Calculated properties

| Crystal | Case | Functional | Remark | Result |
|---|---|---|---|---|
| Ga-Zn-O in the amorphous phase (Ga:Zn at. ratio 1:5) | Zn atom (with a share of the trapped electrons; neighbours O at 2.01, 2.04 and 2.05 Å; nearest metal Ga at 2.46 Å; 1.75 Å from the defect) at an O vacancy holding one H (charge -1; as H on metal; the missing O was bonded to 1 Ga and 3 Zn; nearest metals Ga at 1.6 Å, Zn at 1.7 Å, Zn at 2.1 Å, Zn at 2.2 Å and Zn at 3.0 Å) | DFT (r2SCAN) | such values missed their lab check; a learned potential made the glass; it may ionize in a larger cell; metals trap two of the electrons, and in HSE06 such forms are almost never as stable as charge +1 | ⁶⁷Zn NQCC (C_Q) -16.8 MHz; EFG tensor asymmetry 0.79 |
| In-Ga-Zn oxide (amorphous, 2:3:1 metal atomic ratio) | Zn atom (bonded to 4 O at 1.85 to 2.11 Å), defect-free, melt-quenched sample 6 | HSE06 on r2SCAN geometries | such values missed their lab check; a learned potential made the glass | ⁶⁷Zn NQCC (C_Q) 32.9 MHz |
| amorphous In-Ga-Zn oxide (In:Ga:Zn = 1:3:6) | Zn atom (bonded to 4 O; 3.21 Å from the defect) at an O vacancy (charge +2; the missing O was bonded to 1 Ga and 3 Zn; nearest metals Zn at 2.0 Å, Zn at 2.1 Å, Zn at 2.1 Å, Ga at 2.5 Å and Zn at 3.2 Å) | LAK on r2SCAN geometries | such values missed their lab check; a learned potential made the glass | ⁶⁷Zn NQCC (C_Q) 19.8 MHz |
| Ga-Zn-O in the amorphous phase (Ga:Zn at. ratio 1:1) | Zn atom (bonded to 4 O; 3.47 Å from the defect) (the higher in coupling of 2 such) at an O vacancy holding one H (charge -1; as H on metal; the missing O was bonded to 2 Ga and 1 Zn; nearest metals Ga at 1.2 Å, Ga at 1.8 Å, Zn at 2.1 Å, Ga at 3.4 Å and Ga at 3.7 Å) | LAK on r2SCAN geometries | such values missed their lab check; a learned potential made the glass; metals trap two of the electrons | ⁶⁷Zn NQCC (C_Q) 14.1 MHz |
| amorphous Ga-Zn oxide (Ga:Zn = 1:2) | Zn atom (bonded to 4 O at 1.92 to 2.09 Å), defect-free, quenched sample 6 | DFT (r2SCAN) | such values missed their lab check; a learned potential made the glass | ⁶⁷Zn NQCC (C_Q) 34.9 MHz; EFG tensor asymmetry 0.59 |
| amorphous In-Zn oxide (In:Zn = 1:1) | Zn atom (bonded to 4 O; 3.51 Å from the defect) at an O vacancy with one H 2.2 Å away (charge -1; as H on metal; the missing O was bonded to 2 In and 1 Zn; the metals nearest to the vacant site are Zn at 1.7 Å, In at 1.7 Å, In at 1.9 Å, Zn at 3.1 Å and Zn at 3.5 Å) | HSE06 on r2SCAN geometries | such values missed their lab check; a learned potential made the glass; it may ionize in a larger cell; metals trap two of the electrons, and in HSE06 such forms are almost never as stable as charge +1 | ⁶⁷Zn NQCC (C_Q) 21.1 MHz |
| In-Zn-O in the amorphous phase (In:Zn at. ratio 2:1) | Zn atom (bonded to 5 O at 2.01 to 2.39 Å), defect-free, melt-quenched sample 4 | HSE06 on r2SCAN geometries | such values missed their lab check; a learned potential made the glass | ⁶⁷Zn NQCC (C_Q) -10.5 MHz |
| amorphous In-Ga-Zn oxide (In:Ga:Zn = 2:1:3) | Zn atom (bonded to 4 O at 1.95 to 2.21 Å), defect-free, quenched sample 6 | DFT (r2SCAN) | such values missed their lab check; a learned potential made the glass | ⁶⁷Zn NQCC (C_Q) 29.1 MHz; EFG tensor asymmetry 0.59 |
| a-InGaZnO$_{4}$ (cooling rate 3 K/ps) | Zn atom (bonded to 5 O; 2.98 Å from the defect) at interstitial H (charge +1; as a hydroxyl; nearest metals In at 2.6 Å, In at 2.6 Å, In at 2.6 Å, Zn at 2.7 Å and Zn at 3.0 Å) | HSE06 on r2SCAN geometries | such values missed their lab check; a learned potential made the glass | ⁶⁷Zn NQCC (C_Q) 11.7 MHz |
| amorphous In-Zn oxide (In:Zn = 1:2) | Zn atom (bonded to 4 O; 3.74 Å from the defect) at an O vacancy holding two H (charge 0; as two H on metals; the missing O was bonded to 1 In and 3 Zn; nearest metals Zn at 1.9 Å, Zn at 2.0 Å, In at 2.1 Å, Zn at 2.7 Å and Zn at 2.9 Å) | LAK on r2SCAN geometries | such values missed their lab check; a learned potential made the glass | ⁶⁷Zn NQCC (C_Q) 17.5 MHz |
| In-Zn-O in the amorphous phase (In:Zn at. ratio 1:5) | Zn atom (bonded to 4 O; 3.53 Å from the defect) at an O vacancy holding two H (charge 0; as two H on metals; the missing O was bonded to 2 In and 2 Zn; nearest metals Zn at 2.1 Å, Zn at 2.1 Å, In at 2.2 Å, In at 2.8 Å and Zn at 3.2 Å) | HSE06 on r2SCAN geometries | such values missed their lab check; a learned potential made the glass | ⁶⁷Zn NQCC (C_Q) 8.7 MHz |
| In-Ga-Zn oxide (amorphous, 1:4:1 metal atomic ratio) | Zn atom (neighbours O at 1.90, 2.05, 2.07 and 2.39 Å; H at 1.64 Å; nearest metal Ga at 2.79 Å; 1.64 Å from the defect) at an O vacancy holding one H (charge -1; as H on metal; the missing O was bonded to 3 Ga and 1 Zn; nearest metals Ga at 1.5 Å, Ga at 1.8 Å, Zn at 2.2 Å, Ga at 2.4 Å and Zn at 3.4 Å) | HSE06 on r2SCAN geometries | such values missed their lab check; a learned potential made the glass; it may ionize in a larger cell; metals trap two of the electrons, and in HSE06 such forms are almost never as stable as charge +1 | ⁶⁷Zn NQCC (C_Q) -22.5 MHz; EFG tensor asymmetry 0.58 |